Relaxed structures from a DFT study of C on O's site in a stack of monoclinic HfO2(001) between Ti3AlC(001) electrodes

They can include metastable forms and reference structures, such as a clean host or a free molecule. Learned potentials proposed many of the starting structures, and made any amorphous part.

A periodic cell (Al24C17Hf60O119Ti56, net moment 0.1 μB), relaxed in r2SCAN:
276
Lattice="11.465 0 0 0.1213 11.555 0 -0.1703 -0.0264 27.0617" pbc="T T T"
Al 5.272 0.033 0.014
Al 11.011 0.035 0.044
Ti 5.628 3.12 0.006
Ti 2.608 6.074 0.045
Al 8.388 8.837 0.009
Al 8.294 3.087 0.229
Al 5.463 5.793 0.214
Al 2.556 8.812 0.185
Ti 1.081 1.58 1.828
Ti 6.885 10.218 1.836
Ti 3.913 1.58 1.86
Ti 1.126 4.421 1.893
Ti 9.731 7.321 1.935
C 2.471 0.122 1.961
C 8.216 0.107 2.032
Ti 6.759 1.52 2.017
Ti 3.939 4.408 2.032
Ti 6.919 7.368 1.986
C 5.443 8.765 1.993
C 11.18 8.774 2.024
Ti 4.051 10.242 2.015
Ti 9.727 10.195 1.969
Ti 9.679 1.539 2.052
C 5.386 2.998 2.097
C 11.119 2.996 2.053
Ti 9.745 4.48 2.135
C 2.552 5.882 2.11
C 8.293 5.886 2.056
Ti 1.088 7.283 2.059
Ti 4.021 7.303 2.131
Ti 1.139 10.237 2.073
Ti 6.842 4.452 2.225
Ti 8.134 0.019 4.108
Al 5.348 0.101 4.119
Al 11.081 0.122 4.089
Ti 2.539 0.218 4.068
Al 2.52 2.987 4.131
Ti 11.238 3.034 4.146
Ti 11.091 8.697 4.117
Al 2.586 8.764 4.112
Ti 5.544 8.848 4.104
Al 8.308 8.769 4.122
Ti 5.294 2.901 4.181
Al 8.262 2.971 4.161
Ti 2.474 5.769 4.182
Al 5.418 5.886 4.176
Al 11.154 5.878 4.174
Ti 8.348 5.976 4.199
Ti 1.144 10.22 6.045
Ti 9.683 1.519 6.138
C 2.486 0.102 6.163
C 8.222 0.089 6.194
C 11.113 2.985 6.244
Ti 6.848 4.424 6.197
Ti 4.001 7.325 6.157
C 5.448 8.768 6.186
C 11.173 8.763 6.223
Ti 9.717 10.165 6.188
Ti 4.074 10.26 6.204
Ti 6.748 1.467 6.294
Ti 1.114 1.588 6.277
C 5.403 2.974 6.284
Ti 3.932 4.394 6.279
Ti 9.747 4.476 6.263
C 2.553 5.883 6.287
Ti 1.081 7.279 6.283
Ti 6.915 7.365 6.295
Ti 3.936 1.534 6.389
C 8.278 5.884 6.36
Ti 9.716 7.339 6.41
Ti 6.899 10.197 6.386
Ti 1.112 4.423 6.453
Al 2.579 8.869 8.03
Al 11.051 0.025 8.077
Al 8.297 2.92 8.059
Al 5.41 5.856 8.11
Ti 8.293 0.173 8.308
Al 2.596 3.046 8.298
Al 11.102 5.852 8.268
Ti 5.391 8.589 8.269
Ti 11.334 8.948 8.349
Ti 2.397 11.533 8.269
Al 5.31 0.046 8.354
Ti 11.108 2.74 8.378
Ti 5.35 3.191 8.364
Ti 2.661 6.143 8.431
Ti 8.276 5.538 8.523
Al 8.42 8.902 8.451
O 3.591 3.191 9.91
O 2.47 0.71 10.01
O 10.344 5.829 9.966
O 5.751 8.237 10.147
O 8.037 0.87 10.169
O 0.248 2.354 10.33
O 11.287 8.583 10.267
O 5.267 11.444 10.29
O 2.561 6.705 10.444
O 7.574 4.788 10.452
Hf 6.431 6.408 10.896
Hf 1.813 8.511 10.884
Hf 4.056 1.529 11.017
Hf 10.954 4.101 10.975
Hf 7.782 2.81 11.081
Hf 8.848 10.868 11.115
Hf 0.848 0.624 11.237
Hf 3.203 4.924 11.21
Hf 10.135 7.341 11.359
Hf 5.437 9.746 11.389
O 5.839 2.476 11.472
O 10.406 0.078 11.729
O 1.239 4.657 11.71
O 3.495 9.366 11.685
O 8.133 7.116 11.75
O 9.617 3.063 12.14
O 5.094 5.353 12.06
O 7.346 10.009 12.248
O 2.734 0.742 12.426
O 0.546 7.578 12.397
O 3.561 3.143 12.54
O 1.243 10.137 12.475
O 10.408 5.557 12.592
O 8.116 0.88 12.654
O 5.86 7.83 12.67
O 9.702 8.773 12.868
O 0.482 1.653 13.031
O 7.392 3.9 12.988
O 2.877 6.059 13.117
O 5.094 10.841 13.146
Hf 5.438 3.532 13.428
Hf 9.97 1.213 13.515
Hf 7.728 8.151 13.547
Hf 3.072 10.435 13.526
Hf 0.876 5.822 13.566
Hf 9.082 4.529 13.903
Hf 4.536 6.839 13.932
Hf 11.47 9.135 13.902
Hf 6.894 11.488 13.925
Hf 2.247 2.203 13.963
O 5.835 1.728 14.246
O 1.334 3.992 14.322
O 3.599 8.628 14.31
O 10.59 10.98 14.342
O 8.364 6.423 14.459
O 9.998 2.871 14.821
O 5.409 5.125 14.805
O 0.949 7.469 14.916
O 7.786 9.797 14.868
O 3.102 0.485 14.962
O 8.48 0.768 15.19
O 3.899 3.074 15.165
O 10.865 5.396 15.189
O 6.289 7.709 15.22
O 1.644 10.02 15.167
O 7.938 4.143 15.621
O 10.299 8.75 15.656
O 1.143 1.878 15.75
O 3.572 6.572 15.819
O 5.883 11.197 15.778
Hf 4.773 1.406 16.129
Hf 0.286 3.731 16.123
Hf 9.493 10.634 16.111
Hf 7.193 6.001 16.209
Hf 2.553 8.325 16.151
Hf 8.501 2.408 16.497
Hf 4 4.71 16.521
Hf 6.274 9.354 16.537
Hf 1.637 0.088 16.579
Hf 10.84 7.013 16.647
O 6.502 2.114 16.908
O 2.035 4.443 16.896
O 4.281 9.12 16.915
O 11.218 11.288 16.958
O 10.404 2.703 17.422
C 8.943 6.211 17.443
O 5.885 5.008 17.52
O 8.184 9.641 17.494
O 3.53 0.393 17.553
O 1.294 7.318 17.561
O 8.821 0.527 17.769
O 4.249 2.849 17.773
O 11.336 5.093 17.809
O 6.541 7.559 17.833
O 2.045 9.79 17.841
O 1.255 1.134 18.385
O 8.151 3.353 18.362
O 3.659 5.711 18.431
O 10.496 8.225 18.372
O 5.944 10.358 18.422
Hf 10.706 0.835 18.731
Hf 6.14 3.158 18.727
Hf 1.656 5.463 18.779
Hf 8.427 7.959 18.752
Hf 3.946 10.087 18.794
Hf 9.897 4.15 19
O 8.974 6.001 19.007
Hf 2.994 1.826 19.18
Hf 5.35 6.484 19.193
Hf 0.767 8.786 19.212
Hf 7.657 11.148 19.184
O 6.588 1.353 19.548
O 2.017 3.601 19.517
O 4.374 8.257 19.571
O 11.375 10.64 19.644
O 10.773 2.523 20.007
O 3.888 0.161 20.157
O 6.272 4.787 20.169
O 1.686 7.114 20.151
O 8.573 9.511 20.185
O 9.245 0.472 20.359
O 4.666 2.765 20.356
O 0.124 5.075 20.429
O 7.157 7.34 20.435
O 2.468 9.67 20.551
O 8.855 3.99 20.875
O 11.144 8.461 21.015
O 6.623 10.837 21.036
O 1.944 1.51 21.073
O 4.381 6.205 21.074
Hf 0.965 3.342 21.317
Hf 5.507 1.037 21.355
Hf 10.282 10.345 21.403
Hf 7.842 5.642 21.495
Hf 3.401 7.977 21.452
Hf 9.229 2.131 21.678
Hf 4.806 4.34 21.796
Hf 0.234 6.679 21.807
Hf 7.11 9.036 21.863
Hf 2.453 11.263 21.926
O 2.761 3.997 22.109
O 7.27 1.72 22.19
O 5.1 8.758 22.22
O 9.682 6.138 22.337
O 0.502 10.93 22.398
O 11.111 2.308 22.487
O 2.11 6.879 22.685
O 4.224 0.062 22.798
O 6.654 4.685 22.824
O 9.065 9.261 22.767
O 9.536 0.283 22.926
O 5.013 2.487 22.907
O 7.382 7.233 23.026
O 0.471 4.781 23.146
O 2.844 9.359 23.298
O 8.831 3.223 23.52
O 11.326 7.793 23.614
O 4.416 5.317 23.688
O 6.777 10.107 23.689
O 1.92 0.757 23.867
Hf 2.441 4.909 23.925
Hf -0.088 0.894 23.96
Hf 9.319 7.399 24.039
Hf 6.974 2.544 24.095
Hf 4.793 9.804 24.125
Hf 3.756 1.61 24.342
Hf 10.243 4.357 24.341
Hf 6.123 6.185 24.449
Hf 8.657 10.695 24.375
Hf 1.613 8.164 24.503
O 8.255 5.879 24.945
O 5.312 7.989 24.88
O 7.627 0.841 24.953
O 2.635 3.238 25.023
O 11.08 2.643 25.051
O 2.251 6.419 25.188
O 5.354 2.376 25.314
O 10.559 11.266 25.299
O 9.03 8.868 25.401
O 4.274 11.466 25.423
Ti 5.179 8.495 26.91
Ti 2.533 11.431 26.926
Ti 7.914 0.371 26.993
Al 2.41 3.041 26.952
Ti 10.869 3.035 26.972
Ti 8.027 5.664 26.95
Al 10.916 5.825 26.991
Ti 11.052 8.714 26.989

A periodic cell (Al24C17Hf60O119Ti56, net moment 1.4 μB), relaxed in r2SCAN:
276
Lattice="11.465 0 0 0.1213 11.555 0 -0.1703 -0.0264 27.0617" pbc="T T T"
Al 5.249 0.065 0.005
Al 10.983 0.056 0.044
Ti 2.575 6.086 0.027
Al 8.351 8.871 0.027
Al 8.269 3.134 0.222
Al 5.411 5.814 0.221
Al 2.505 8.826 0.165
Ti 1.054 1.597 1.824
Ti 3.887 1.594 1.846
Ti 6.848 10.244 1.827
Ti 1.091 4.442 1.869
Ti 9.699 7.334 1.939
C 2.441 0.136 1.954
C 8.185 0.128 2.018
Ti 6.733 1.545 2.007
Ti 9.648 1.563 2.047
C 11.092 3.013 2.05
Ti 3.903 4.423 2.03
Ti 1.046 7.291 2.04
Ti 6.877 7.382 1.995
C 5.409 8.786 2.005
C 11.148 8.789 2.015
Ti 9.7 10.22 1.982
Ti 4.017 10.257 2.005
C 5.355 3.017 2.09
Ti 9.724 4.505 2.127
C 2.516 5.898 2.099
C 8.257 5.903 2.092
Ti 3.979 7.324 2.133
Ti 1.11 10.249 2.065
Ti 6.809 4.467 2.238
Ti 8.1 0.04 4.097
Al 5.318 0.118 4.111
Al 11.059 0.139 4.08
Ti 2.515 0.229 4.061
Al 2.491 3.002 4.125
Ti 11.211 3.056 4.142
Ti 11.068 8.702 4.114
Al 2.554 8.775 4.107
Al 8.277 8.783 4.119
Ti 5.508 8.868 4.104
Ti 5.265 2.914 4.177
Al 8.237 2.987 4.159
Ti 2.437 5.784 4.176
Al 5.386 5.903 4.177
Al 11.127 5.892 4.173
Ti 8.326 5.992 4.214
Ti 1.121 10.227 6.035
Ti 9.66 1.529 6.126
C 2.461 0.112 6.156
C 8.196 0.103 6.182
C 11.089 2.995 6.242
Ti 6.823 4.433 6.191
Ti 3.971 7.34 6.157
C 5.421 8.779 6.184
C 11.146 8.773 6.224
Ti 9.696 10.181 6.159
Ti 4.049 10.273 6.204
Ti 6.719 1.477 6.285
Ti 1.09 1.598 6.269
C 5.377 2.985 6.282
Ti 3.906 4.407 6.274
Ti 9.725 4.485 6.265
C 2.527 5.893 6.281
Ti 1.053 7.288 6.292
Ti 6.886 7.373 6.296
Ti 3.909 1.546 6.384
C 8.253 5.894 6.37
Ti 9.691 7.348 6.424
Ti 6.869 10.213 6.365
Ti 1.09 4.431 6.46
Al 8.27 2.911 8.042
Al 2.549 8.882 8.03
Al 11.033 0.026 8.052
Al 5.389 5.863 8.113
Ti 2.261 -0.006 8.265
Ti 8.286 0.165 8.293
Al 2.572 3.05 8.301
Al 11.085 5.858 8.274
Ti 5.365 8.608 8.267
Al 5.296 0.054 8.352
Ti 11.089 2.733 8.377
Ti 5.322 3.195 8.365
Ti 2.64 6.157 8.424
Al 8.386 8.94 8.402
Ti 11.299 8.958 8.358
Ti 8.244 5.499 8.524
O 3.582 3.199 9.901
O 2.462 0.719 10.005
O 10.372 5.813 9.977
O 8.063 0.911 10.144
O 5.75 8.25 10.13
O 0.235 2.328 10.313
O 11.273 8.566 10.271
O 5.268 11.436 10.286
O 2.56 6.694 10.436
O 7.59 4.821 10.456
Hf 6.429 6.43 10.902
Hf 1.812 8.507 10.9
Hf 4.059 1.533 11.014
Hf 10.983 4.085 10.983
Hf 7.787 2.843 11.08
Hf 8.834 10.917 11.127
Hf 3.224 4.927 11.231
Hf 0.863 0.604 11.269
O 5.847 2.476 11.428
Hf 10.171 7.311 11.396
Hf 5.449 9.745 11.405
O 10.418 0.062 11.729
O 1.267 4.632 11.709
O 8.152 7.179 11.671
O 3.506 9.357 11.671
O 9.629 3.063 12.128
O 5.12 5.348 12.055
O 7.368 10.008 12.248
O 2.758 0.731 12.424
O 0.586 7.564 12.401
O 3.585 3.135 12.532
O 1.256 10.134 12.463
O 8.133 0.867 12.647
O 10.442 5.543 12.595
O 5.878 7.822 12.652
O 9.729 8.736 12.888
O 0.5 1.64 13.027
O 7.402 3.87 12.975
O 2.907 6.036 13.114
O 5.114 10.815 13.161
Hf 5.452 3.519 13.441
Hf 9.985 1.189 13.537
Hf 7.748 8.142 13.547
Hf 3.089 10.42 13.54
Hf 0.904 5.802 13.591
Hf 9.098 4.506 13.902
Hf 4.568 6.827 13.949
Hf 0.021 9.118 13.931
Hf 2.276 2.19 13.978
Hf 6.918 11.47 13.955
O 5.856 1.71 14.237
O 1.357 3.971 14.32
O 3.609 8.608 14.296
O 10.61 10.961 14.348
O 8.341 6.384 14.366
O 10.02 2.85 14.803
O 5.417 5.098 14.794
O 0.969 7.444 14.916
O 7.813 9.771 14.878
O 3.126 0.461 14.96
O 8.507 0.751 15.191
O 3.923 3.048 15.16
O 10.881 5.364 15.183
O 6.319 7.689 15.209
O 1.66 10.001 15.163
O 7.97 4.13 15.612
O 1.172 1.86 15.738
O 10.319 8.728 15.656
O 3.593 6.558 15.812
O 5.926 11.183 15.793
Hf 4.811 1.39 16.141
Hf 0.297 3.698 16.145
Hf 7.265 5.992 16.232
Hf 2.567 8.303 16.161
Hf 9.515 10.612 16.15
Hf 8.557 2.404 16.518
Hf 4.026 4.697 16.528
Hf 1.645 0.074 16.586
Hf 6.326 9.316 16.566
Hf 10.805 6.963 16.658
O 6.539 2.115 16.91
O 2.054 4.423 16.891
O 4.307 9.105 16.901
O 11.237 11.283 16.962
O 10.442 2.645 17.375
C 8.963 6.171 17.439
O 3.552 0.385 17.543
O 5.905 4.996 17.52
O 8.225 9.613 17.539
O 1.315 7.309 17.555
O 8.829 0.528 17.766
O 4.282 2.836 17.765
O 11.363 5.083 17.816
O 6.578 7.543 17.814
O 2.065 9.785 17.831
O 10.523 8.244 18.347
O 1.281 1.138 18.377
O 8.19 3.429 18.358
O 3.677 5.703 18.413
O 5.955 10.346 18.417
Hf 10.709 0.932 18.728
Hf 6.19 3.152 18.721
Hf 1.687 5.466 18.77
Hf 8.53 7.748 18.79
Hf 3.968 10.078 18.774
Hf 9.715 4.637 18.995
Hf 3.021 1.824 19.159
Hf 5.382 6.488 19.184
Hf 0.773 8.809 19.197
Hf 7.698 11.084 19.164
O 6.621 1.329 19.521
O 2.065 3.598 19.505
O 4.349 8.241 19.547
O 11.384 10.663 19.642
O 10.782 2.553 20.032
O 3.895 0.161 20.143
O 9.33 6.346 20.147
O 1.679 7.13 20.137
O 6.311 4.804 20.194
O 8.588 9.476 20.229
O 9.242 0.466 20.336
O 4.709 2.767 20.34
O 0.189 5.08 20.423
O 7.005 7.353 20.424
O 2.479 9.674 20.539
O 8.786 3.961 20.891
O 11.181 8.484 21.043
O 6.613 10.82 21.01
O 1.938 1.494 21.063
O 4.348 6.183 21.053
Hf 5.528 1.03 21.309
Hf 0.967 3.333 21.254
Hf 3.379 7.952 21.413
Hf 10.278 10.336 21.364
Hf 7.902 5.692 21.512
Hf 9.238 2.14 21.601
Hf 4.846 4.343 21.782
Hf 0.173 6.662 21.778
Hf 7.106 9.027 21.806
Hf 2.459 11.257 21.892
O 2.815 3.95 22.097
O 7.272 1.71 22.167
O 5.082 8.758 22.207
O 0.51 10.934 22.392
O 11.08 2.403 22.551
O 2.05 6.888 22.656
O 4.223 0.054 22.777
O 9.705 5.856 22.77
O 9.063 9.238 22.801
O 9.542 0.267 22.899
O 5.018 2.467 22.891
O 6.663 4.647 22.918
O 7.408 7.237 22.974
O 0.569 4.744 23.063
O 2.829 9.346 23.295
O 8.844 3.141 23.534
O 4.407 5.376 23.649
O 11.28 7.748 23.635
O 6.778 10.111 23.672
O 1.928 0.75 23.878
Hf -0.085 0.856 23.906
Hf 2.479 4.896 23.878
Hf 6.947 2.585 24.023
Hf 10.38 4.175 24.14
Hf 9.261 7.471 24.056
Hf 4.789 9.824 24.056
Hf 3.761 1.61 24.317
Hf 8.647 10.73 24.357
Hf 6.082 6.245 24.457
Hf 1.59 8.141 24.463
O 5.3 8.056 24.908
O 7.611 0.861 24.952
O 2.651 3.248 25.023
O 11.17 2.574 25.091
O 8.047 6.22 25.125
O 2.214 6.399 25.169
O 5.354 2.404 25.299
O 10.571 11.295 25.296
O 4.3 11.462 25.401
O 9.074 8.934 25.462
Al 2.385 3.052 26.935
Al 10.864 5.818 26.94
Ti 5.134 8.505 26.946
Ti 2.505 11.452 26.923
Ti 7.889 0.406 26.977
Ti 10.844 3.019 26.976
Ti 7.966 5.734 27.009
Ti 10.98 8.733 26.974
Ti 5.421 3.111 27.056

A periodic cell (Al24C17Hf60O119Ti56, net moment 1.3 μB), relaxed in r2SCAN:
276
Lattice="11.465 0 0 0.1213 11.555 0 -0.1703 -0.0264 27.0617" pbc="T T T"
Al 5.257 0.064 0.011
Ti 5.599 3.138 0.001
Ti 2.584 6.088 0.033
Al 8.36 8.872 0.033
Al 10.992 0.059 0.051
Al 8.276 3.135 0.229
Al 5.42 5.815 0.227
Al 2.516 8.828 0.171
Ti 1.064 1.598 1.832
Ti 6.858 10.245 1.834
Ti 3.896 1.595 1.854
Ti 1.101 4.443 1.879
Ti 9.708 7.336 1.946
C 2.451 0.138 1.962
C 8.194 0.13 2.026
Ti 6.742 1.547 2.013
Ti 3.913 4.425 2.037
Ti 1.057 7.295 2.048
Ti 6.887 7.385 2.001
C 5.418 8.787 2.01
C 11.157 8.79 2.02
Ti 9.709 10.221 1.988
Ti 4.026 10.258 2.011
Ti 9.657 1.565 2.054
C 5.364 3.018 2.096
C 11.101 3.014 2.056
Ti 9.732 4.506 2.135
C 2.526 5.9 2.106
C 8.266 5.905 2.099
Ti 3.989 7.326 2.14
Ti 1.119 10.252 2.071
Ti 6.818 4.469 2.245
Ti 8.11 0.042 4.105
Al 5.328 0.119 4.118
Al 11.068 0.14 4.087
Ti 2.525 0.23 4.068
Al 2.501 3.003 4.132
Ti 11.22 3.058 4.148
Ti 11.076 8.705 4.12
Al 2.563 8.777 4.113
Al 8.286 8.785 4.126
Ti 5.518 8.87 4.11
Ti 5.275 2.916 4.185
Al 8.246 2.988 4.166
Ti 2.447 5.785 4.183
Al 5.395 5.904 4.185
Al 11.136 5.894 4.179
Ti 8.335 5.994 4.221
Ti 1.13 10.228 6.042
Ti 9.669 1.53 6.132
C 2.47 0.114 6.163
C 8.205 0.105 6.191
C 11.098 2.996 6.248
Ti 6.833 4.434 6.2
Ti 3.98 7.342 6.163
C 5.431 8.78 6.191
C 11.156 8.774 6.23
Ti 9.704 10.181 6.168
Ti 4.058 10.273 6.211
Ti 6.729 1.479 6.294
Ti 1.099 1.599 6.276
C 5.386 2.987 6.289
Ti 3.915 4.407 6.282
Ti 9.735 4.487 6.271
C 2.536 5.894 6.288
Ti 1.063 7.29 6.297
Ti 6.896 7.376 6.304
Ti 3.919 1.547 6.392
C 8.262 5.895 6.379
Ti 9.701 7.35 6.429
Ti 6.878 10.215 6.375
Ti 1.099 4.432 6.466
Al 8.281 2.916 8.05
Al 2.559 8.882 8.037
Al 11.041 0.027 8.059
Al 5.399 5.865 8.117
Ti 2.267 -0.006 8.271
Ti 8.293 0.169 8.303
Al 2.58 3.049 8.307
Al 11.094 5.86 8.28
Ti 5.375 8.608 8.274
Al 5.303 0.054 8.361
Ti 11.097 2.735 8.383
Ti 5.329 3.199 8.373
Ti 2.65 6.157 8.431
Al 8.397 8.938 8.412
Ti 11.31 8.958 8.363
Ti 8.263 5.506 8.534
O 3.588 3.199 9.909
O 2.465 0.721 10.011
O 10.359 5.811 9.977
O 5.757 8.247 10.138
O 8.065 0.898 10.155
O 0.238 2.328 10.32
O 11.28 8.559 10.274
O 5.271 11.433 10.293
O 2.565 6.692 10.443
O 7.589 4.81 10.461
Hf 6.433 6.424 10.907
Hf 1.816 8.504 10.907
Hf 4.062 1.53 11.02
Hf 10.981 4.084 10.987
Hf 7.791 2.832 11.088
Hf 8.841 10.904 11.138
Hf 3.224 4.924 11.239
Hf 0.865 0.603 11.273
O 5.85 2.471 11.438
Hf 10.171 7.31 11.4
Hf 5.451 9.742 11.412
O 10.421 0.06 11.735
O 1.265 4.632 11.713
O 8.154 7.169 11.681
O 3.509 9.353 11.679
O 9.632 3.059 12.134
O 5.121 5.344 12.061
O 7.368 10.004 12.257
O 2.76 0.728 12.43
O 0.585 7.562 12.408
O 3.586 3.132 12.539
O 1.259 10.13 12.47
O 10.442 5.542 12.598
O 8.136 0.862 12.656
O 5.879 7.818 12.659
O 9.73 8.742 12.885
O 0.503 1.637 13.034
O 7.405 3.864 12.982
O 2.907 6.033 13.121
O 5.116 10.813 13.168
Hf 5.454 3.515 13.447
Hf 9.989 1.186 13.544
Hf 3.091 10.417 13.546
Hf 0.903 5.799 13.597
Hf 7.748 8.139 13.554
Hf 9.099 4.504 13.909
Hf 0.023 9.115 13.936
Hf 2.277 2.186 13.985
Hf 4.569 6.824 13.955
Hf 6.92 11.467 13.962
O 5.858 1.706 14.244
O 1.358 3.968 14.326
O 3.611 8.605 14.303
O 8.344 6.382 14.373
O 10.612 10.958 14.355
O 10.022 2.847 14.81
O 5.419 5.095 14.8
O 0.97 7.44 14.922
O 7.816 9.768 14.885
O 3.128 0.457 14.967
O 8.51 0.748 15.199
O 3.925 3.045 15.167
O 10.882 5.361 15.188
O 6.322 7.686 15.215
O 1.661 9.997 15.17
O 7.972 4.127 15.619
O 1.173 1.856 15.745
O 10.32 8.724 15.66
O 3.595 6.555 15.819
O 5.928 11.18 15.801
Hf 4.813 1.386 16.148
Hf 0.299 3.695 16.151
Hf 7.267 5.989 16.239
Hf 2.569 8.3 16.167
Hf 9.517 10.609 16.157
Hf 8.56 2.401 16.525
Hf 4.028 4.694 16.534
Hf 1.647 0.07 16.593
Hf 6.328 9.314 16.573
Hf 10.805 6.959 16.664
O 6.542 2.113 16.916
O 2.056 4.42 16.897
O 4.308 9.102 16.907
O 11.239 11.279 16.968
O 10.445 2.641 17.382
C 8.964 6.169 17.447
O 5.907 4.993 17.527
O 8.227 9.61 17.546
O 3.554 0.381 17.55
O 1.317 7.305 17.562
O 8.832 0.524 17.773
O 4.285 2.832 17.771
O 11.364 5.08 17.821
O 6.58 7.539 17.82
O 2.067 9.782 17.838
O 1.283 1.134 18.384
O 8.193 3.426 18.365
O 3.678 5.7 18.42
O 10.525 8.241 18.353
O 5.957 10.342 18.424
Hf 10.711 0.928 18.734
Hf 6.193 3.149 18.727
Hf 1.688 5.463 18.775
Hf 8.531 7.746 18.797
Hf 3.97 10.075 18.781
Hf 9.716 4.635 19.002
Hf 3.023 1.821 19.166
Hf 5.384 6.484 19.19
Hf 0.776 8.805 19.205
Hf 7.701 11.081 19.171
O 6.623 1.325 19.527
O 2.068 3.594 19.51
O 4.351 8.238 19.553
O 11.386 10.659 19.649
O 10.787 2.545 20.041
O 1.68 7.126 20.145
O 3.898 0.157 20.151
O 6.314 4.801 20.2
O 9.332 6.344 20.154
O 8.59 9.473 20.236
O 9.245 0.462 20.342
O 4.712 2.764 20.346
O 0.19 5.077 20.428
O 7.005 7.351 20.43
O 2.481 9.67 20.547
O 8.79 3.959 20.897
O 6.614 10.817 21.016
O 1.941 1.491 21.07
O 4.351 6.179 21.059
O 11.183 8.48 21.051
Hf 5.53 1.027 21.316
Hf 0.972 3.33 21.26
Hf 3.385 7.95 21.421
Hf 10.281 10.333 21.369
Hf 7.903 5.69 21.517
Hf 9.241 2.136 21.606
Hf 4.85 4.34 21.787
Hf 0.178 6.658 21.785
Hf 7.105 9.024 21.813
Hf 2.463 11.254 21.9
O 2.819 3.946 22.103
O 7.276 1.706 22.172
O 5.083 8.755 22.216
O 0.513 10.931 22.399
O 11.081 2.406 22.562
O 2.054 6.887 22.663
O 4.227 0.053 22.785
O 9.707 5.85 22.78
O 9.065 9.237 22.807
O 9.546 0.265 22.905
O 5.023 2.465 22.896
O 6.667 4.643 22.924
O 7.412 7.233 22.977
O 0.574 4.743 23.067
O 2.832 9.347 23.306
O 8.847 3.136 23.537
O 11.283 7.739 23.646
O 4.411 5.372 23.654
O 6.781 10.108 23.68
O 1.93 0.751 23.883
Hf -0.082 0.852 23.912
Hf 2.484 4.895 23.884
Hf 6.951 2.583 24.028
Hf 10.387 4.166 24.14
Hf 9.262 7.472 24.057
Hf 4.791 9.824 24.072
Hf 3.763 1.611 24.322
Hf 8.649 10.729 24.363
Hf 6.085 6.239 24.464
Hf 1.594 8.14 24.472
O 5.306 8.048 24.909
O 7.614 0.861 24.959
O 2.653 3.249 25.031
O 11.173 2.569 25.1
O 8.05 6.228 25.134
O 2.22 6.397 25.176
O 5.357 2.406 25.305
O 10.573 11.296 25.305
O 4.298 11.469 25.411
O 9.081 8.933 25.467
Al 2.393 3.054 26.943
Ti 5.143 8.511 26.945
Ti 2.515 11.455 26.93
Ti 7.898 0.406 26.984
Ti 10.85 3.023 26.982
Ti 7.979 5.736 27.016
Al 10.874 5.819 26.954
Ti 10.99 8.739 26.979
